First-principles data

- UCu2P2O10 [C2/m], +3% biaxial strain parallel to (010): BEEF-vdW magnetic moment 0.00 μ_B/atom
- In6GaBi [P4/mmm], +1.5% biaxial strain parallel to (100): MACE-MPA-0 (machine-learned potential) cell volume per atom 27.1 Å3/atom
- Ti3SnN [Cmcm]: N12 formation energy -1.05 eV per atom
- tantalum disulfide [R-3m], under +0.75% shear between [11-20] and [0001]: r2SCAN+D3(BJ) average DOS within approximately ±0.2 eV of the Fermi level 0.503 states/eV per atom, average band velocity magnitude at E_F 5.321 10⁵ m/s, E(ε) − E(0) 0.032 meV atom⁻¹, shearing stress (τ) 0.070 GPa
- TiNb3W3Al [R3]: HSE06 cell volume per atom 16.5 Å3/atom
- NbWB2 [P-1]: PBEsol (remark: doubtful: it relaxed to a cell whose proportions differ from the given one's by over 8%) cell volume per atom 10.7 Å3/atom
- Sc2O2Se [Immm]: HSE06 computed direct band gap 3.821 eV
- UCuGe [P-6m2]: PBEsol+SOC average DOS within approximately ±0.2 eV of the Fermi level 2.431 states/eV per atom, max. atomic spin moment m_s 1.767 Bohr magnetons, maximum on-site orbital magnetic moment (absolute value) 2.178 Bohr magnetons
- CuPt [Pmma]: r2SCAN average DOS within approximately ±0.4 eV of the Fermi level 0.943 states/eV per atom
- Ta4IrCu3 [Pmmm], uniaxially strained by +2.25% along [010]: rev-vdW-DF2 average DOS within approximately ±0.2 eV of the Fermi level 0.744 states/eV per atom
- Sc2MnRh3 [P-3m1]: r2SCAN lattice parameter along the a axis 4.471 Å, c 5.450 Å, volumetric mass density 7.984 g/cc, mean nearest-neighbor separation 2.687 Å
- BaLa2O2 [I4/mmm], +1% biaxial strain parallel to (110): AM05 (remark: doubtful: it relaxed to a cell whose proportions differ from the given one's by over 8%) average DOS within approximately ±0.2 eV of the Fermi level 1.135 states/eV per atom, E(ε) − E(0) 0.651 meV atom⁻¹, half-trace of the in-plane stress tensor (compression negative) 0.554 GPa
- MnSnS3 [P21/m], spins alternating (010) planes: r2SCAN-L magnetic moment 0.00 μ_B/atom
- Cd3Mg3Se2Te4 [Cm]: SevenNet-l3i5 (machine-learned potential) cell volume per atom 33.1 Å3/atom
- KV2S2O [P4/mmm]: PBEsol+DMFT largest long-lived d-shell local moment in the paramagnetic state 2.109 Bohr magnetons, maximum instantaneous local moment of a d shell 2.475 Bohr magnetons
- CoPdZrSi2 [C2]: HSE06 average DOS within approximately ±0.4 eV of the Fermi level 0.395 states/eV per atom